Calculated properties

Calculations on interstitial carbon in the asymmetric Σ75 52.2° grain boundary (3 -4 0)/(2 -11 10) of body-centred cubic tungsten (site 122 of 135, sorted from most to least stable with an ML potential, 0.66 solute atoms nm⁻²) with r2SCAN yield a shortest C-W distance of 1.95 Å, a Bader charge of the C solute of -1.73 e and a Voronoi volume of the C solute of 9.3 Å³.
With rev-vdW-DF2, we obtain for an adlayer of atomic Al on Al/Rh-terminated RhAl(110) (1.01 nm² cell) (remark: not checked against measurements; lies above a mixture of thinner and denser layers in rev-vdW-DF2) a mean formation energy per adsorbate (5.9 per nm², against Al(s)) of -0.41 eV, a mean formation energy per adsorbate (7.9 per nm², against Al(s)) of -0.40 eV and a mean formation energy per adsorbate (9.9 per nm², against Al(s)) of -0.39 eV.
With r2SCAN+rVV10//rev-vdW-DF2, we obtain for adsorbed Al(C2H5)Cl2 on Al/Co-terminated CoAl(110) (remark: the same calculation in rev-vdW-DF2 missed its lab check; some starts fell apart, so it may be short-lived; the slab's lower magnetic state isn't used) an adsorption energy (negative if bound) of -1.99 eV and a formation energy (against Al(s), CH4(g), HCl(g) and H2(g)) of -2.66 eV.
Calculations on gaseous GeMeF (name: fluoro(methyl)germanium) with PBE0-D3(BJ)//ωB97X-D3(BJ) (remark: not checked against measurements) yield a vertical ionization energy of 9.20 eV, an adiabatic ionization energy of 8.92 eV, a vertical electron affinity of 0.57 eV, an adiabatic electron affinity of 0.70 eV and an anion vertical detachment energy of 0.80 eV.
With PW6B95-D3(BJ)//ωB97X-D3(BJ), we obtain for the gas-phase ligand-exchange reaction SiH(CH3)3 + AlCl3 → SiHCl(CH3)2 + Al(CH3)Cl2 (remark: not checked against measurements) an activation enthalpy at 298 K (from separated reactants, singlet path) of 96.5 kJ/mol.
With HSE06 ΔSCF on r2SCAN geometries, we obtain for a Ga atom (with a share of the trapped electrons; neighbours O at 1.90, 1.90 and 1.91 Å; nearest metal Zn at 2.49 Å; 1.42 Å from the defect) at an O vacancy (charge 0; the missing O was bonded to 2 Ga and 2 Zn; nearest metals Ga at 1.4 Å, Zn at 1.6 Å, Zn at 2.3 Å, Ga at 2.4 Å and Zn at 3.5 Å) in amorphous InGaZnO4 (remark: not checked against measurements; a learned potential made the glass) a core-level Ga 2p binding-energy shift (relative to its element's mean in the defect-free film) of -0.38 eV.
Calculations on adsorbed TiHBr3 + adsorbed H → adsorbed TiBr3 + adsorbed H2 on Al-terminated Al3Ti(110) with rev-vdW-DF2 (remark: the saddle is only one stage's, and another may be higher; DFT didn't follow the whole path) yield a Ti-H distance in the transition state (breaking bond) of 1.81 Å, a H-H distance in the transition state (forming bond) of 1.24 Å, a magnitude of the transition state's imaginary frequency (rigid slab) of 648 cm-1, a net Bader charge on the adsorbate in the transition state of -1.56 e and a zero-point correction to the forward barrier of -0.05 eV.
With ωB97M-V//r2SCAN+rVV10, we obtain for MoO2Cl2 adsorbed on a full inhibitor layer of pivalic acid (bound by tBuCOOH + OH* → C5H9O2* + H2O; 3.6 per nm²), less one molecule per cell, on non-crystalline Al2O3 with 7.2 surface OH groups per square nanometer (A = 1.11 nm² per cell) (remark: not checked against measurements; one patch of a glass that a learned potential made; the slab has a lower form) a molecular adsorption energy (negative if bound) of -1.08 eV.
Calculations on gaseous MoOF3 (name: trifluorooxomolybdenum) with ωB97M-V without VV10//ωB97X-D3(BJ) yield a dipole moment of 1.35 D.
Calculations on the aqueous cleavage of the Si-C bond of Si(OH)F2-CH2SiH3 (a cluster model of SiC or SiCO) by F⁻ (3 further explicit waters, etchant at 1 mol/L, associative path) with LC-ωPBE-D3(BJ)/SMD//B3LYP-D4 (remark: this method missed its lab check; the change with temperature is unreliable) yield a log10 of the Eyring rate per bond in s⁻¹ (80 °C, 1 mol/L of etchant) of -10.7.
With rev-vdW-DF2, we obtain for Al(iPr-amd)Cl adsorbed on Al/Ni-terminated NiAl(110) (iPr-amd: N,N'-diisopropylacetamidinate) (remark: this method missed its lab check) a formation energy (against Al(s), CH4(g), NH3(g), HCl(g) and H2(g)) of 2.85 eV.
Calculations on an O atom (bonded to 2 In and 3 Zn; to 2 In and 2 Zn without the defect; 3.08 Å from the defect) at an O vacancy holding one H (charge +1; as H on metal; the missing O was bonded to 1 In and 2 Zn; nearest metals Zn at 1.8 Å, In at 2.0 Å, Zn at 2.8 Å, Zn at 2.9 Å and Zn at 3.0 Å) in amorphous In-Ga-Zn-O (In:Ga:Zn = 1:1:2) with r2SCAN (remark: such values missed their lab check; a learned potential made the glass) yield a quadrupole coupling C_Q of ¹⁷O of 2.20 MHz and a field-gradient asymmetry η of 0.56.
Calculations on the aqueous conversion of [Cu(C2HO4)(H2O)5]⁺ (octahedral, doublet, ligand bound by 1 carboxyl O, protonated at carboxyl O) to [Cu(C2HO4)(H2O)3]⁺ (square pyramidal, doublet, ligand bound by 2 carboxyl O, protonated at carboxyl O) (balanced by liquid water; ligand, in any protonation state: oxalate) with LC-ωPBE-D3(BJ)/SMD//B3LYP-D4 with no outer waters (remark: not checked against measurements) yield a standard Gibbs energy change at 25 °C of -9.0 kJ/mol.
With ωB97M-V/C-PCM//B3LYP-D4, we obtain for neutral Ge–Sn bond hydrolysis in GeH2(OH)–SnH3 (GeSn cluster model) in water (microsolvated by 3 additional waters, in pure water, direct adduct-free channel) (remark: this method missed its lab check; the change with temperature is unreliable) a log10 of the Eyring rate per bond in s⁻¹ (80 °C, in pure water) of -6.8 and a log10 of the Eyring rate per bond in s⁻¹ (160 °C, in pure water) of -4.7.
Calculations on polar orthorhombic (Pca21) ZrO2 with Si on 6.25% of the cation sites ((001) film at -2% biaxial strain, one quasi-random Zr30Si2O64 cell) with r2SCAN (remark: not checked against measurements) yield a lattice constant a of 5.222 Å, a lattice constant b of 4.958 Å and a lattice constant c of 5.137 Å.
With optB88-vdW//rev-vdW-DF2, we obtain for an adlayer of dmap on Al-terminated θ-CuAl2(001) (1.83 nm² cell, dmap: 1-dimethylamino-2-propoxide) (remark: not checked against measurements; the surface itself rearranges; may be far too high, as forms that rebuild the surface were set aside) a mean formation energy per adsorbate (4.4 per nm², against CH4(g), H2O(g), NH3(g) and H2(g)) of 2.87 eV.
With HSE06, we obtain for Fe_Si in alpha-quartz SiO2 (space group P3221) (ground-state configuration in each charge state) (remark: the supercell may bias an open shell's anisotropy; not checked against measurements) a transition level above the valence band top at a hydrostatic volume change of -1.5% (0/-1) of 2.285 eV, a transition level above the valence band top at a hydrostatic volume change of +1.5% (0/-1) of 2.234 eV, a transition level above the valence band top at -2% biaxial strain in the (001) plane (0/-1) of 2.356 eV, a transition level above the valence band top at +2% biaxial strain in the (001) plane (0/-1) of 2.143 eV, a transition level above the valence band top at -1% strain under uniaxial stress along [100] in the most favourable orientation (0/-1) of 2.274 eV and a transition level above the valence band top at +1% strain under uniaxial stress along [100] in the most favourable orientation (0/-1) of 2.219 eV.
Calculations on one Ne atom in hydrogenated amorphous carbon (a-C:H) with 36% H (modelled as C96H54) with r2SCAN+rVV10 (remark: not checked against measurements; the glass is a bond-switching model) yield a solution energy at the lowest site (from the free gas, negative if bound, median over 5 cells) of -0.14 eV and a solution energy at the lowest site with zero-point energy (from the free gas, negative if bound, median over 5 cells) of -0.13 eV.
Calculations on atomic Br adsorbed on Al-terminated Al3Ta(110) with rev-vdW-DF2 (remark: this method missed its lab check) yield an adsorption energy (negative if bound) of -3.42 eV and a formation energy (against HBr(g) and H2(g)) of -1.73 eV.
Calculations on a Si atom (bonded to 2 O at 1.59 to 1.61 Å, 1 F at 1.61 Å and 1 Si at 2.38 Å; bonded to the added F; 0.6 Å into the Si from the interface) at a regular Si-Si bond with added 2 F (charge 0; 1.1 Å into the Si from the interface) in a stack of SiO2/Si(001) stack (structure 2) with r2SCAN ΔSCF on HSE06 geometries (remark: atoms' shifts narrowly missed their lab check; one small model of the interface; the frozen core made Si's shifts 12% too large in test molecules) yield a core-level Si 2p binding-energy shift (relative to the mean line inside the Si without the defect) of 2.76 eV.
Calculations on the gas-phase reaction Fe(CO)4(CNMe) → Fe(CO)4 + CNMe (CNMe: methyl isocyanide) with r2SCAN-D4//PBE0-D3(BJ) (remark: this method missed its lab check; a ground state's spin is unsure) yield a bond dissociation enthalpy at 298 K of 198.4 kJ/mol.
With HSE06, we obtain for HfO2 in the monoclinic P21/c phase, Al substituting on 6.25% of cation sites and F on 3.12% of anion sites (cell and ions relaxed to zero stress, single Hf30Al2O62F2 SQS cell) (remark: not checked against measurements) a shortest edge of the pseudocubic cell of 5.115 Å, a middle edge of the pseudocubic cell of 5.132 Å and a longest edge of the pseudocubic cell of 5.313 Å.
With rev-vdW-DF2, we obtain for substitutional Ge on the Ta site 0.6 Å below the N-terminated ε-TaN(10-11) surface (Ge moves off-site on relaxation) a height of Ge above the clean surface's top atoms of 0.26 Å, a displacement of Ge from the lattice site of 1.04 Å, a distance from Ge to the nearest N of 1.91 Å, a Bader charge of Ge of 0.51 e and a largest displacement of a host atom of 0.22 Å.
With rev-vdW-DF2, we obtain for atomic Cl adlayer on Ni(111) (in-plane cell area 0.85 nm²) (remark: not checked against measurements) a mean formation energy per adsorbate (9.4 per nm², against Cl2(g)) of -1.84 eV, a mean formation energy per adsorbate (10.6 per nm², against Cl2(g)) of -1.67 eV and a mean formation energy per adsorbate (13.0 per nm², against Cl2(g)) of -1.12 eV.
Calculations on t-ZrO2 (space group P42/nmc) co-doped with 3.12% Ga and 3.12% Sc on cation sites plus 1.56% compensating V_O per O site (cell and ions relaxed to zero stress, single Zr30GaScO63 SQS cell) with r2SCAN+rVV10 yield a volume per cation site of 33.34 Å³.
With ωB97X-D3(BJ), we obtain for gaseous ZnEt⁻ (singlet, anion of: ethylzinc) a zero-point energy of 1.682 eV, a lowest harmonic wavenumber of 149 cm-1 and a highest harmonic wavenumber of 3054 cm-1.
With r2SCAN, we obtain for bulk Ge (Fd-3m) containing Tl_Ge defects at a site fraction of 1.56% (6.8×10²⁰ cm⁻³) (periodically repeated neutral dopants, lattice constants fixed at the undoped r2SCAN values) (remark: not checked against measurements) a calculated change in the band gap from the dopants' lattice strain alone of -0.031 eV.
With r2SCAN+rVV10, we obtain for a surface Ir atom (bonded to H and 9 Ir, and to Si of the adsorbate; 0.2 Å above the adsorbate-free surface's top heavy atom; one of 3 alike) beside reacted SiH3Cl (split into ClSi (on Ir) and 3 × H (on Ir)) on clean (111) surface of iridium (at a coverage of 0.98/nm²) (remark: other products may be lower) a bond length Ir-H of 1.59 Å, a shortest bond length Ir-Ir of 2.66 Å, a longest bond length Ir-Ir of 2.89 Å and a bond length Ir-Si (to the adsorbate) of 2.31 Å.
Calculations on adsorbed Al(CH3)BrCl on Al/Sc-terminated Al3Sc(111) with detailed balance with unit sticking on rev-vdW-DF2 (remark: this method missed its lab check on binding energies; some starts fell apart, so it may be short-lived) yield a log10 of the desorption rate constant in s⁻¹ (200 °C) of -1.9, a log10 of the desorption rate constant in s⁻¹ (300 °C) of 1.4 and a log10 of the desorption rate constant in s⁻¹ (400 °C) of 3.6.
Calculations on random fcc Al0.917Ge0.083 alloy sheared on (111) by half of 1/6[11-2] (no segregation) with r2SCAN (remark: not checked against measurements) yield a generalized stacking fault energy of 163 mJ/m².
Calculations on the aqueous cleavage of the Ga-As bond of Ga(OH)2(H2O)-AsH2 (a cluster model of GaAs) by H3PO4 (6 further explicit waters, etchant at 1 mol/L, a path on which the metal first binds the new group) with ωB97M-V/SMD//B3LYP-D4 (remark: this method missed its lab check; includes the metal's uptake of water; the metal may hold too few waters) yield an electronic energy of the reactant complex relative to the separated reactants of -102.6 kJ/mol, an electronic energy of the first transition state relative to the separated reactants (Ga-O forms) of -73.2 kJ/mol, an electronic energy of the first intermediate relative to the separated reactants (with the bond whole and a new group other than water on the metal) of -120.4 kJ/mol, an electronic energy of the second transition state relative to the separated reactants (H transfer) of -31.9 kJ/mol and an electronic energy of the second intermediate relative to the separated reactants (with the bond whole and a new group other than water on the metal) of -81.9 kJ/mol.
With transition-state theory on rev-vdW-DF2//r2SCAN+rVV10, we obtain for (cyclopentadienyl)trimethoxohafnium adsorbed on amorphous MoO3 with an OH density of 4.1 nm⁻², as a model of native Mo oxide (10 Pa gas pressure, 1.46 nm² cell) (remark: not checked against measurements; includes a rearrangement of the surface; one patch of a glass that a learned potential made) a log10 of the equilibrium fractional coverage by the intact molecule, ignoring reactions (250 °C) of -2.9.